DFT results

| Formula | Symmetry | System | Theory | Remark | Result |
|---|---|---|---|---|---|
| Sn2GeBr6 | C2/m | - | r²SCAN+rVV10 | - | net spin moment 0.00 μ_B/atom |
| Os₂LuSi₂ | I4/mmm | wavelength: 633, thickness: 10 | PBEsol, for the best-conducting or the mean polarisation | above a zero of ε1 at 2.22 eV that is too damped to count | lowest plasmon energy (best-conducting or mean polarization) 20.64 eV |
| AgNaF₂ | R3̄m | - | r²SCAN | - | net spin moment 0.00 μ_B/atom |
| BiInSe3 | R-3m | no spin | HSE06+D3 | - | atomic volume 25.7 Å³ per atom |